TlMoCs2F6 [Fm-3m] by DFT-HSE06 -> largest local magnetic moment (spin contribution) 1.757 Bohr magnetons
MnCuO2F2 [P21/c] by PBE+U -> largest local magnetic moment (spin contribution) 3.420 Bohr magnetons
MnSe [Pmc21] by DFT-r2SCAN -> largest local magnetic moment (spin contribution) 4.174 Bohr magnetons
Cr3Na3GeO8 [P2/m] by PBEsol+U -> largest local magnetic moment (spin contribution) 2.482 Bohr magnetons
VTaSe5 [I4mm] by DFT-r2SCAN (remark: doubtful) -> largest local magnetic moment (spin contribution) 1.209 Bohr magnetons
Co10NiCu [P3m1], -0.8% biaxial strain in the (0001) plane by DFT-PBE -> largest local magnetic moment (spin contribution) 1.754 Bohr magnetons, mean in-plane stress σ_∥ (positive = tensile) -3.632 GPa
Cr4S3OBr4, 2D sheet, ε_biax = +0.5% in plane by DFT (LDA) -> largest local magnetic moment (spin contribution) 3.202 Bohr magnetons, E_strained − E_unstrained 0.512 meV atom⁻¹, mean normal membrane stress (tension positive) 0.650 N/m
CrNaSe2 [C2/m], external pressure of 1 GPa by DFT-PBEsol (remark: not the ground state) -> largest local magnetic moment (spin contribution) 2.729 Bohr magnetons; vs lab value: CrNaSe2 (R-3m) at ambient pressure: ordered moment = 2.3 μB (for Cr, neutron diffraction)
Fe [Fm-3m] by DFT-PBEsol (remark: doubtful) -> largest local magnetic moment (spin contribution) 0.414 Bohr magnetons; vs lab value: Fe (γ (fcc)): ordered moment = 0.7 μB (for Fe, precipitates in fcc copper, 1.5-4.6 K, neutron diffraction)
NiCdSi2O6 [C2/c] by DFT-PBEsol -> largest local magnetic moment (spin contribution) 1.653 Bohr magnetons
CuKRbBr4 [I-4m2] by revPBE (remark: doubtful: the run may have ended in a false, metastable or unconverged electronic or spin state) -> largest local magnetic moment (spin contribution) 0.000 Bohr magnetons
VS2, 2D sheet, uniaxially strained by -0.75% along a shortest lattice vector by DFT-PBE -> largest local magnetic moment (spin contribution) 0.928 Bohr magnetons, E_strained − E_unstrained 0.527 meV atom⁻¹, in-plane uniaxial stress (+ tensile, − compressive) -0.693 N/m
ZnMnSe2 [P3m1] by PBE0 -> largest local magnetic moment (spin contribution) 4.492 Bohr magnetons
Gd5Ge2Sb2 [Cmce] by PBE+U -> largest local magnetic moment (spin contribution) 7.160 Bohr magnetons
MnHgRbF6 [Imma] by DFT-r2SCAN -> largest local magnetic moment (spin contribution) 3.740 Bohr magnetons
PbCdPt2Ce2 [Cm], biaxially strained by +3% in the (001) plane by DFT-PBE -> largest local magnetic moment (spin contribution) 0.690 Bohr magnetons, E_strained − E_unstrained 14.28 meV atom⁻¹, mean in-plane stress σ_∥ (positive = tensile) 2.902 GPa